First-principles data

[harmonic transition-state theory on r²SCAN+rVV10//rev-vdW-DF2] reaction CH3C(CH)O* + O* → CH3C(C)O* + OH* on the Ru(10-15) surface (remark: the same calculation in rev-vdW-DF2 missed its lab check on barriers): log10 of the forward rate constant in s⁻¹ (200 °C, per site at unit coverages) = -0.2, log10 of the forward rate constant in s⁻¹ (300 °C, per site at unit coverages) = 2.2, log10 of the forward rate constant in s⁻¹ (400 °C, per site at unit coverages) = 3.8, log10 of the backward rate constant in s⁻¹ (300 °C, per site at unit coverages) = -2.5
[harmonic transition-state theory on rev-vdW-DF2] reaction MoO2(CH3)Br* + H* → MoO2Br* + CH4* on the Mo(111) surface (remark: this method missed its lab check on barriers): log10 of the forward rate constant in s⁻¹ (200 °C, per site at unit coverages) = 3.9, log10 of the forward rate constant in s⁻¹ (300 °C, per site at unit coverages) = 5.7, log10 of the forward rate constant in s⁻¹ (400 °C, per site at unit coverages) = 6.9, log10 of the backward rate constant in s⁻¹ (300 °C, per site at unit coverages) = 4.8